[BEEF-vdW] In2GaAlSb4 (Pm), neutral Sb vacancy (site 5 of 8), 32-atom cell, from the pure elements (remark: doubtful: it includes the strain energy of another functional's geometry): E_f = 1.2 eV
[PBEsol] LaCeNi2Bi2 (P-4m2): mass density = 9.559 g/cm^3, avg. NN distance r_NN = 2.826 Å, mean separation ⟨d⟩ between lanthanum and its 4 closest neighbors = 2.896 Å, mean separation ⟨d⟩ between cerium and its 4 closest neighbors = 2.792 Å
[r²SCAN] TbC3O6H3 (R3m), neutral O vacancy defect (Vac_O) (3-fold site), supercell size: 26 atoms: N(E) within ~0.4 eV of E_F = 0.170 states/eV per atom, DOS spin polarization near E_F = -84.52 %, net magnetic moment of the simulation cell (spin only) = 12 Bohr magnetons, largest atomic spin magnetic moment = 5.820 Bohr magnetons
[MS-PBEl] In2Ga3P4As(010) surface (Cm), 4.0 Å thick layer (remark: doubtful: it includes the strain energy of another functional's geometry): specific surface energy = 0.5 J/m²
[PBEsol] CaIn2Ga2 (I4/mmm): average volume per atom = 23 Å³ per atom
[PBEsol] NiTa2O6(001) surface (P42/mnm), 18.0 Å thick layer: net spin moment = 0.2 μ_B/atom
[r²SCAN] Hf2TiSe2Te4, As-for-Te substitution (As_Te) (next to 3 Hf) in a sheet, 1 out of 12: substitutional energy = 1.0 eV
[HSE06] MgCu2(10-10) surface (P63/mmc), 4.3 Å thick layer (remark: doubtful): N(E) within ~0.2 eV of E_F = 0.299 states/eV per atom